Calculated properties

With HSE06 hybrid DFT, we obtain for BaF4OTi (space group No. 29) an energy of formation of -3.73 eV/atom. With r2SCAN+rVV10 with the gap of G0W0@r2SCAN, with independent particles, we obtain for γ-tin nitride (gap: G0W0, wavelength: 193, period: 100, width: 30, height: 150) a film's refractive index n at 193 nm of 2.87 and a film's extinction coefficient k at 193 nm of 0.98. Calculations on BiGa2S4 (space group No. 126) with r2SCAN+rVV10 yield a lattice thermal conductivity in its best direction at 300 K by the Boltzmann equation in r2SCAN of 7.55 W/(m K). With r2SCAN meta-GGA, we obtain for CaCu2Se3SiTe (space group No. 8) a volume of 24.1 Å³/atom. With r2SCAN+rVV10, we obtain for In4La3Mg7(013) surface (space group No. 71) a work function of 3.12 eV. Calculations on Li2MgSe4Si (space group No. 121) with Meep, on r2SCAN+rVV10 with the gap of HSE06 yield a wire-grid extinction ratio at 193 nm of 36.1 dB and a wire-grid transmittance at 193 nm of 25 %. Calculations on Cd2Hg2MgTe5 (space group No. 8) with r2SCAN meta-GGA yield a theoretical least direct gap of 0.74 eV. Calculations on tin diselenide (SnSe2) (space group No. 14) with AMSET (on r2SCAN's bands) yield a mobility of electrons in the photodiode of 81.9 cm²/(V s) and a mobility of holes in the photodiode of 2.4 cm²/(V s). Calculations on Al6Fe5 (space group No. 71) with r2SCAN meta-GGA yield a bulk modulus of 129 GPa. Calculations on AcO4Ta (space group No. 36) with r2SCAN meta-GGA yield a lattice thermal conductivity in its best direction at 300 K by the Boltzmann equation in r2SCAN of 5.31 W/(m K). Calculations on the (010) facet of sodium octahydrotriborate (NaB3H8) (space group No. 59) with r2SCAN+rVV10 yield an ionization energy of 7.55 eV. With evGW0 from r2SCAN, we obtain for AgBSe2 (space group No. 122) a least direct gap by evGW0 of 2.91 eV.